Calculated properties

Within DFT (LDA), perovskite CaTiO3 with 2 Ba for Ca and 2 Zr for Ti in 8 formula units (one quasi-random cell, stress-free) (remark: not checked against measurements; the perovskite cell's tilts and polarity may come from its cation order) is found to have a ΔE vs. 0.75 CaTiO3 (perovskite) + 0.25 BaZrO3 (perovskite) of 202.7 meV per formula unit.